| formula | symmetry | case | functional | result | experiment |
|---|---|---|---|---|---|
| AgGeP3Si | Cm | Fe_Ge, Fe doping level: 16.7% | PBEsol | length of lattice vector a 12.60 Å; lattice constant b 3.665 Å; length of lattice vector c 5.618 Å; ⟨dNN⟩ (dopant site, 4-fold coordination) 2.128 Å; lattice volume change on a per-atom basis -2.174 % | - |
| CoGe2Nd | Cmcm | - | PBEsol | length of lattice vector a 4.189 Å; lattice constant b 16.54 Å; length of lattice vector c 4.118 Å; crystallographic density Dx 8.114 g/cc; mean NN distance 2.497 Å; shortest interatomic distance 2.263 Å | - |
| Al3HfNi4 | P4/mmm | Pb_Al (site 3 of 3), substitution level 1/12 | r²SCAN | length of lattice vector a 4.207 Å; length of lattice vector c 5.967 Å; ⟨dNN⟩ (dopant site, 8-fold coordination) 2.656 Å; lattice volume change on a per-atom basis 2.653 % | - |
| F4PbPd | I4/mcm | - | HSE06 | length of lattice vector a 5.938 Å; length of lattice vector c 10.85 Å | a = 5.873, c = 10.833 Å (KBrF4 type) |